First-principles data

Q: What does PBEsol ΔSCF on r2SCAN geometries give for a Nb-for-W substitution next to a N-for-S substitution in 2H-WS₂ (2H polytype, at the measured lattice, charge 0, atom: W with 1 N at 2.00 Å and 5 S at 2.40 to 2.43 Å, 2.0 Å from the defect) (remark: such values missed their lab check, which had only other elements)?
A: The change in tungsten 4f binding energy from its perfect-crystal value is -0.16 eV.